vacant O site in low-density amorphous InGaZnO4 (mass density 5.53 g/cm³) | HSE (remark: a learned potential made the glass; not checked against measurements; the RPA puts such levels lower in energy) | SD over samples of the (+2/0) charge-transition level between the most stable sites of each charge: 0.12 eV